Task: estimate the HSE06 hybrid DFT result for Ag<sub>2</sub>TlAlS<sub>4</sub> (I-4).
Answer: effective mass of electrons 0.20 m0

Task: estimate the r2SCAN meta-GGA result for MgZn<sub>3</sub>Ge<sub>2</sub>Si<sub>2</sub>O<sub>12</sub> (P1).
Answer: effective mass of electrons 0.38 m0

Task: estimate the DFT (PBEsol) result for Ca<sub>2</sub>PdH<sub>4</sub> (I4/mmm).
Answer: effective mass of electrons 0.20 m0

Task: estimate the DFT-LDA result for CoAsO4 (C2/m).
Answer: effective mass of electrons 1.05 m0

Task: estimate the HISS+SOC result for a 2D form of HfZr<sub>2</sub>S<sub>3</sub>Se<sub>3</sub> (R3) (1-layer-thick film).
Answer: effective mass of electrons 0.43 m0

Q: What does r2SCAN+D4 give for BaSr<sub>4</sub>O<sub>5</sub> (C2/m) (remark: doubtful)?
A: The effective mass of electrons is 0.53 m0.

Q: What does DFT (PBEsol) give for Ba<sub>2</sub>PoMnO<sub>6</sub> (Fm-3m) (remark: not the ground state)?
A: The effective mass of electrons is 0.33 m0.

Q: What does HSE12s give for Ra<sub>2</sub>TlTaO<sub>6</sub> (Fm-3m)?
A: The effective mass of electrons is 0.35 m0.

Q: What does r2SCAN+D3(BJ)+SOC give for a sheet of Hf3Zr2S4Se6 (Cm) (2 layers) (remark: doubtful)?
A: The effective mass of electrons is 0.41 m0.

Q: What does DFT (PBEsol) give for K<sub>3</sub>RbAl<sub>4</sub>As<sub>4</sub>O<sub>2</sub> (P1) (remark: doubtful)?
A: The effective mass of electrons is 0.21 m0.

Task: estimate the MVS result for Ca<sub>3</sub>NbVO<sub>8</sub> (Cm) (remark: doubtful).
Answer: effective mass of electrons 4.49 m0

Task: estimate the r2SCAN+D3(BJ)-ATM result for Sc<sub>3</sub>GaAlN<sub>5</sub> (Imm2).
Answer: effective mass of electrons 0.37 m0